Simulation summary

L12 Pt3Al, biaxial ε_∥ = -1.6%, (110) plane by MEAM (force field) -> lowest optical phonon at the zone centre (negative if imaginary) 125.6 cm⁻¹
MoAl in P4/nmm by PBEsol+DMFT -> largest lasting moment of a d shell in the paramagnet 0.097 μB, largest instantaneous moment of a d shell 1.740 μB, mass enhancement of the quasiparticles 1.082
Cd2Si2AsSb3 in C2 by r2SCAN+rVV10 -> volume 28 Å³ per atom
L12 CrPt3 by GGA-PBEsol -> magnetic moment 0.7 μB per atom; vs measured: saturation moment per atom = 0.545 μB (Cu3Au type, 0 K, ordered state)
ordered Hf0.5Ti0.5As0.5P0.5 in P-6m2 by GGA-PBEsol (remark: without LO-TO splitting) -> highest zone-center phonon 403 cm⁻¹
LiIrSSe in R3m by MACE-MPA-0 (machine-learned potential) (remark: without LO-TO splitting) -> highest zone-center phonon 525 cm⁻¹
WAs2 in C2/m, +0.5% biaxial strain in the (001) plane by GGA-PBEsol -> lowest optical phonon at the zone centre (negative if imaginary) 116.3 cm⁻¹
chalcopyrite CuBSe2, uniaxial [001] strain of -4.5% by PBEsol+D3 -> volume 16 Å³ per atom
Mg3Ca in Pm-3m by GGA-PBEsol -> lowest optical phonon at the zone centre (negative if imaginary) 142.7 cm⁻¹, electron-phonon coupling constant λ 0.309, electrons' mean free path at 300 K 12.78 nm
CaLiAs in I4/mmm by r²SCAN -> density of states within about 0.2 eV of the Fermi level 0.092 states/eV per atom
MgAl2Se2S2 in P2 by LDA -> hole mass (harmonic mean over directions) 1.007 m_e, highest zone-centre vibration of the computed cell 462.9 cm⁻¹, energy of mixing from MgAl2Se4 and MgAl2S4 in the P-42m structure 2.533 meV/atom
YTeF in P63mc by r²SCAN -> electron effective mass 1.17 electron masses